Calculated properties

compound  symmetry  theory  result
Fe2AsS3  Pm  r2SCAN meta-GGA  46 component of the elastic stiffness tensor in Voigt notation -5.9 GPa
orthorhombic SrYNi₂Ge₄ (strontium yttrium nickel germanide)  Amm2  r2SCAN meta-GGA  44 component of the elastic stiffness tensor in Voigt notation 50.4 GPa; 55 component of the elastic stiffness tensor in Voigt notation 63.9 GPa; 66 component of the elastic stiffness tensor in Voigt notation 45.9 GPa